DFT results

Crystal	Symmetry	Theory	Result
Pr2TbTaN4	C2/c	PBEsol	density 9.87 g/cm^3; energy relative to competing phases 21 meV/atom; total density of states (TDOS) at E$_{F}$ 0.24 per eV per atom
hafnium nitride Hf$_{2}$N	I4$_{1}$/amd, No. 141	r2SCAN	density 13.21 g/cm^3; energy relative to competing phases 40 meV/atom; cohesive energy per atom 7.16 eV per atom; total density of states (TDOS) at E$_{F}$ 0.43 per eV per atom
ErAu3	Pmmn	r2SCAN	density 16.32 g/cm^3; energy relative to competing phases -19 meV/atom; total density of states (TDOS) at E$_{F}$ 0.31 per eV per atom
sodium bismuth sulfide NaBiS$_{2}$	P4$_{1}$2$_{1}$2, No. 92	r2SCAN+rVV10	density 5.25 g/cm^3; energy relative to competing phases 18 meV/atom; cohesive energy per atom 3.33 eV per atom
sodium niobium tungsten selenide NaNb$_{9}$W$_{4}$Se$_{2}$	P4/mmm, No. 123	r2SCAN	density 10.28 g/cm^3; energy relative to competing phases 73 meV/atom; cohesive energy per atom 6.25 eV per atom; total density of states (TDOS) at E$_{F}$ 0.72 per eV per atom
barium calcium magnesium hydride Ba$_{4}$CaMgH$_{12}$	P$\bar{3}$m1, No. 164	PBE0	density 3.84 g/cm^3; energy relative to competing phases 33 meV/atom
Sn(PO$_{4}$)F·H$_{2}$O	P2$_{1}$/c, No. 14	r2SCAN	density 3.53 g/cm^3; cohesive energy per atom 4.53 eV per atom
CaY2O4	Pnma	r2SCAN	density 4.82 g/cm^3; cohesive energy per atom 6.72 eV per atom